DFT results

Ag3Ba2LiS4 (space group Cm, #8) by r2SCAN+rVV10 → magnetization M 0.00 Bohr magnetons per atom
AcEuO2Se (space group P3m1, #156) by r2SCAN → average volume per atom 21.0 Å³/atom
GaCuPd2 (space group Fm-3m, #225) by r2SCAN → magnetization M 0.00 Bohr magnetons per atom
CuLaBaS3 (space group Pnma, #62) by r2SCAN → average volume per atom 23.8 Å³/atom
ZnP2O6 (space group P21, #4) by r2SCAN → enthalpy of formation -2.19 eV per atom [lab value: ZnP2O6 (phase not stated): formation enthalpy -497.9 kcal/mol (single crystal, 298.15 K)]
MoScO3 (space group R3c, #161) by r2SCAN → magnetization M 0.00 Bohr magnetons per atom
ScV2Mn6Ge4 (space group P6/mmm) by r2SCAN → magnetization M 0.00 Bohr magnetons per atom
Zn2Au12Mn3Cs2 (space group R-3m, #166) by the learned potential PET-OMATPES, at its own relaxed structure and not DFT's → equilibrium volume predicted by a machine-learned interatomic potential 20.64 Å³/atom, E_f (MLIP energies, MLIP-relaxed geometries) -0.186 eV per atom, energy relative to competing phases from a machine-learning potential at its own optimized geometries 144 meV atom⁻¹